Calculated properties

O4 Te1 Zr1 (P2/c, #13) / r2SCAN / V/N 14.6 Å^3/atom